DFT results

the product complex of the gas-phase ligand exchange Ga(C2H5)3 + Ga(CH3)3 → Ga(C2H5)2(CH3) + Ga(C2H5)(CH3)2, singlet
functional: PBE0-D3(BJ)//ωB97X-D3(BJ)
remark: not checked against measurements
H_rel (298 K, separated reactants as zero): -39.7 kJ mol⁻¹

reactant complex of the gas-phase protolysis Sb(N(CH3)2)3 + CH3OH → Sb(N(CH3)2)2(CH3O) + HN(CH3)2, S = 0
functional: ωB97M-V//ωB97X-D3(BJ)
remark: not checked against measurements
H_rel (298 K, separated reactants as zero): -26.7 kJ mol⁻¹